Simulation summary

W₂MoSi₆ (C222), neutral Vac_W center, 36-atom cell, from the pure elements by SevenNet-l3i5+D3(BJ) (machine-learned potential) -> formation enthalpy 2.65 eV
Hf₃TiC₄ (R-3m), neutral Vac_Hf center (site 1 of 2), 32-atom cell, from the pure elements by LDA -> formation enthalpy 9.98 eV
Mg₂Cd₂SeTe₃ (Pmmm), neutral Se_Te center (next to 2 Cd and 4 Mg), 32-atom cell, from the pure elements by r²SCAN -> formation enthalpy -0.51 eV
beta-Si₃N₄ (P6₃/m), neutral Vac_Si center, 28-atom cell, Si-rich by RPBE (remark: doubtful: it includes the strain energy of another functional's geometry) -> formation enthalpy 10.73 eV
Co₃NiSi₈ (I4/mmm), neutral Vac_Co center (site 1 of 2), 24-atom cell, from the pure elements by LDA -> formation enthalpy 2.90 eV
Mg₂ZnO₃ (P-3m1), neutral Zn_Mg center, 24-atom cell, from the pure elements by PBEsol -> formation enthalpy 2.79 eV
AuSb2 (Pa-3), neutral Sb vacancy, 24-atom cell, Au-rich by RPBE (remark: doubtful: it includes the strain energy of another functional's geometry) -> formation enthalpy 1.00 eV
TaNbO5 (Pm), neutral Nb vacancy, 28-atom cell, from the pure elements by optB88-vdW (remark: doubtful: it includes the strain energy of another functional's geometry) -> formation enthalpy 15.13 eV
GeSiC₂ (P-4m2), neutral Si_C center, 32-atom cell, from the pure elements by PET-OMat-S+D3(BJ) (machine-learned potential) -> formation enthalpy 2.90 eV
zincblende SiC, neutral Heᵢ center, 54-atom cell, Si-rich by SevenNet-0 (machine-learned potential) -> formation enthalpy 1.88 eV
MgCdHgZnTe₄ (I-4), neutral Zn_Mg center, 32-atom cell, from the pure elements by LDA -> formation enthalpy 0.91 eV
Ta₂Si (Fm-3m), neutral Vac_Ta center, 24-atom cell, Si-rich by PET-OMAD-S (machine-learned potential) -> formation enthalpy 1.46 eV
Si₂GeSn (P3m1), neutral Ge_Si center (next to 1 Ge and 3 Si), 36-atom cell, from the pure elements by PET-OMat-S (machine-learned potential) -> formation enthalpy -0.12 eV
Ta₃MoSe₈ (P1), neutral Vac_Se center (site 4 of 8), 24-atom cell, from the pure elements by optB88-vdW (remark: doubtful: it includes the strain energy of another functional's geometry) -> formation enthalpy 2.60 eV
Y₂TaNbO₈ (C2), neutral Vac_O center (site 1 of 4), 24-atom cell, from the pure elements by r²SCAN (remark: doubtful: it includes the strain energy of another functional's geometry) -> formation enthalpy 6.30 eV
Bi13O20 (I23), neutral Bi vacancy (4-fold site), 33-atom cell, Bi-rich by SevenNet-l3i5 (machine-learned potential) -> formation enthalpy 5.02 eV